AgZr (P-3m1) was studied in r2SCAN, where its e-ph resistivity at 300 K (I ∥ ab) equals 54.59 μΩ-cm, its phonon contribution to the c-axis resistivity at 300 K equals 63.87 μΩ-cm, its electron-phonon mass enhancement parameter λ equals 0.868 and its electronic MFP λe (T = 300 K) equals 3.670 nm.
Zn2HfGe (P4/mmm) was studied in r2SCAN, where its e-ph resistivity at 300 K (I ∥ ab) equals 12.04 μΩ-cm, its phonon contribution to the c-axis resistivity at 300 K equals 14.88 μΩ-cm, its electron-phonon mass enhancement parameter λ equals 0.452 and its electronic MFP λe (T = 300 K) equals 9.228 nm.
Within r2SCAN, Au2Zr3Ti3 (R32) is found to have an e-ph resistivity at 300 K (I ∥ ab) of 49.02 μΩ-cm, a phonon contribution to the c-axis resistivity at 300 K of 49.47 μΩ-cm, an electron-phonon mass enhancement parameter λ of 0.467 and an electronic MFP λe (T = 300 K) of 3.533 nm.
NbZrCO (P4/mmm) (cell parameters taken from ZrNbCN) was studied in PBEsol, where its e-ph resistivity at 300 K (I ∥ ab) equals 21.98 μΩ-cm, its phonon contribution to the c-axis resistivity at 300 K equals 41.58 μΩ-cm, its electron-phonon mass enhancement parameter λ equals 1.084 and its electronic MFP λe (T = 300 K) equals 3.037 nm.
CuRhHf4 (P4/mmm) (cell parameters taken from Hf4RhAu) was studied in r2SCAN, where its e-ph resistivity at 300 K (I ∥ ab) equals 22.99 μΩ-cm, its phonon contribution to the c-axis resistivity at 300 K equals 59.69 μΩ-cm, its electron-phonon mass enhancement parameter λ equals 0.335 and its electronic MFP λe (T = 300 K) equals 6.186 nm.
Within r2SCAN, Ni2ScP2 (P-3m1) is found to have an e-ph resistivity at 300 K (I ∥ ab) of 28.36 μΩ-cm, a phonon contribution to the c-axis resistivity at 300 K of 35.99 μΩ-cm, an electron-phonon mass enhancement parameter λ of 0.601 and an electronic MFP λe (T = 300 K) of 4.145 nm.
AgAu5 (P-6m2) was studied in PBEsol, where its e-ph resistivity at 300 K (I ∥ ab) equals 2.731 μΩ-cm, its phonon contribution to the c-axis resistivity at 300 K equals 4.008 μΩ-cm, its electron-phonon mass enhancement parameter λ equals 0.200 and its electronic MFP λe (T = 300 K) equals 29.82 nm.
HfNiP (P63/mmc) was studied in r2SCAN, where its e-ph resistivity at 300 K (I ∥ ab) equals 31.14 μΩ-cm, its phonon contribution to the c-axis resistivity at 300 K equals 28.15 μΩ-cm, its electron-phonon mass enhancement parameter λ equals 0.489 and its electronic MFP λe (T = 300 K) equals 5.002 nm.
Within r2SCAN, Al3RuHf2 (R-3m) is found to have an e-ph resistivity at 300 K (I ∥ ab) of 42.94 μΩ-cm, a phonon contribution to the c-axis resistivity at 300 K of 28.01 μΩ-cm, an electron-phonon mass enhancement parameter λ of 0.538 and an electronic MFP λe (T = 300 K) of 3.865 nm.
Within r2SCAN, SnInNi2 (P6_3/mmc) is found to have an e-ph resistivity at 300 K (I ∥ ab) of 6.778 μΩ-cm, a phonon contribution to the c-axis resistivity at 300 K of 15.18 μΩ-cm, an electron-phonon mass enhancement parameter λ of 0.207 and an electronic MFP λe (T = 300 K) of 16.02 nm.
Within r2SCAN, CuSrGe3 (I4mm) is found to have an e-ph resistivity at 300 K (I ∥ ab) of 11.52 μΩ-cm, a phonon contribution to the c-axis resistivity at 300 K of 84.29 μΩ-cm, an electron-phonon mass enhancement parameter λ of 0.356 and an electronic MFP λe (T = 300 K) of 12.26 nm.
Within r2SCAN, AgAuScY (P4mm) (remark: doubtful) is found to have an e-ph resistivity at 300 K (I ∥ ab) of 25.64 μΩ-cm.